Simulation summary

monoclinic BiIrSr₄ (space group C2/c), Ir-193 Mossbauer data by r2SCAN → isomer shift against Ir metal (Ir) 1.54 mm/s
orthorhombic IrMn₅Ti₆ (space group Immm), Ir-193 Mossbauer data by r2SCAN → isomer shift against Ir metal (Ir) 2.03 mm/s
rhombohedral Pt₂IrNi₂ (space group R-3m), Ir-193 Mossbauer data by r2SCAN → isomer shift against Ir metal (Ir) 0.53 mm/s
rhombohedral IrRhMg₂O₆ (space group R3), Ir-193 Mossbauer data by r2SCAN → isomer shift against Ir metal (Ir) -0.54 mm/s
tetragonal IrCoCaP₂ (space group I-4m2), Ir-193 Mossbauer data by r2SCAN → isomer shift against Ir metal (Ir) -0.18 mm/s
rhombohedral Ir₂Se₃ (iridium(III) selenide) (space group R-3c), Ir-193 Mossbauer data by r2SCAN → isomer shift against Ir metal (Ir) -0.75 mm/s
Sc2IrGa (space group P4/mmm), 193Ir Mössbauer spectrum by r2SCAN → isomer shift against Ir metal (Ir) 1.25 mm/s
La2IrCuSn4 (space group Amm2), 193Ir Mössbauer spectrum by r2SCAN → isomer shift against Ir metal (Ir) -0.38 mm/s
tetragonal IrNi₂Mo (space group I-4m2), Ir-193 Mossbauer data by r2SCAN → isomer shift against Ir metal (Ir) 1.23 mm/s
tetragonal IrY₅Se₄ (space group I4/mmm), Ir-193 Mossbauer data by r2SCAN → isomer shift against Ir metal (Ir) 3.13 mm/s
IrPd3Ga4 (space group R3), 193Ir Mössbauer spectrum by r2SCAN → isomer shift against Ir metal (Ir) -0.91 mm/s